r²SCAN+U gives a neutral O vacancy in Sr3V2O8 (space group R-3m) a change in total cell magnetization due to one vacancy of 0.00 μ_B.
r²SCAN+rVV10 predicts that the neutral bismuth vacancy (V_Bi) in SrBi2Se4 (space group Pnma, #62) has a change in total cell magnetization due to one vacancy of 0.00 μ_B.